formula  space group  theory  remark  HSE06 mean altermagnetic band splitting [eV]
PbCu3V2O8Cl2  Ibam  a study of an altermagnet's splitting in HSE06 (with r²SCAN's k-mesh correction)  from a coarse k-mesh  0.031
Cs2BeMn2Se4  P42/nnm  a study of an altermagnet's splitting in HSE06 (with r²SCAN+rVV10's k-mesh correction)  from a coarse k-mesh  0.112